DFT results

the reaction CH3C(O)O* + O* → CH2C(O)O* + OH* on Ir(211) / optB88-vdW//rev-vdW-DF2 (remark: not checked against measurements) / reaction energy at infinite separation of the adsorbed species 0.59 eV
surface reaction CH₂CHC(O)CHCHCHCH(ads) + O(ads) → CH₂CHC(O)CHCHCHC(ads) + OH(ads) on Ni(111) / rev-vdW-DF2 (remark: not checked against measurements; close to its periodic image, so may depend on the cell's size) / reaction energy at infinite separation of the adsorbed species 0.18 eV
a-HfO₂ slab with 6.7 surface OH per nm², reaction O-H* + MoCl5 → O-MoCl4* + HCl at a full inhibitor layer of (dimethylamino)trimethylsilane (bound by SiMe3(NMe2) + H* → SiC3H9* + C2H7N; 2.5 per nm²), 1.19 nm² supercell / rev-vdW-DF2//r2SCAN+rVV10 (remark: not checked against measurements; a product has no bond to the surface, and might desorb; a surface atom is drawn up, over an unknown barrier; one patch of a glass that a learned potential made; the separated products may be too high) / overall reaction energy, separated reactants to separated products -0.88 eV
surface reaction CH₃F(ads) → CH₃(ads) + F(ads) on C49-TiSi₂(021) with Si termination (lattice parameters a < c < b) / rev-vdW-DF2 (remark: not checked against measurements) / reaction energy at infinite separation of the adsorbed species -2.49 eV
F-transfer step from adsorbed SiHF to the Mo(111) surface, SiHF* → SiH* + F* / rev-vdW-DF2 (remark: not checked against measurements) / reaction energy at infinite separation of the adsorbed species -0.33 eV
clean (0001) surface of ruthenium, reaction [C4H9S]* + TiCl4 → Cl* + [C4H9S]TiCl3 at a full inhibitor layer of butanethiol (bound by BuSH → C4H9S* + ½ H2; 5.7 per nm²), 1.57 nm² supercell / r2SCAN+rVV10 (remark: not checked against measurements; the separated products may be too high) / overall reaction energy, separated reactants to separated products 1.69 eV
a-TiO₂ slab with 4.1 surface OH per nm², reaction Hf(OtBu)4 → Hf(OtBu)3* + OtBu* (Hf(OtBu)4 = tetrakis(tert-butoxo)hafnium), 1.46 nm² supercell / HSE06-D3(BJ)//r2SCAN+rVV10 (remark: not checked against measurements; one patch of a glass that a learned potential made; the product is barely a minimum) / reaction energy before product desorption, relative to the separated reactants -2.36 eV
bare TiN(100) surface, reaction CF3C2H4SH → C3H4F3S* + H* (by C-H scission, with the H going to the surface's N), 1.16 nm² supercell / optB88-vdW//r2SCAN+rVV10 (remark: not checked against measurements) / adsorbed-product state energy with respect to the isolated reactants (with annealing of the surface) -0.29 eV
reaction Ta(N(CH3)2)2(NH2)* → Ta(N(CH3)2)2(NH)* + H* on N-terminated ε-TaN(10-11) / rev-vdW-DF2 (remark: this method puts whole depositions too far uphill) / reaction energy at infinite separation of the adsorbed species -1.66 eV
reaction CHC(a) → C2(a) + H(a) on RhSi(011) in the MnP structure with Si termination (axes b < a < c) / optB88-vdW//rev-vdW-DF2 (remark: not checked against measurements) / reaction energy at infinite separation of the adsorbed species 0.81 eV
Al(111) + 0.9 I nm⁻² (terrace), etch step *AlI + *I → AlI2(g) (the Al is an adatom, and takes I from the terrace), 1.10 nm² surface cell / r2SCAN+rVV10 (remark: not checked against measurements; the open-shell product is less sure) / reaction energy including product desorption 2.14 eV / desorption energy of the product molecule 2.43 eV
reaction Ti(CH3)CpCl2* + H* → TiCpCl2* + CH4* on Al-terminated Al3Ti(110) / rev-vdW-DF2 (remark: this method puts whole depositions too far uphill) / reaction energy at infinite separation of the adsorbed species -1.14 eV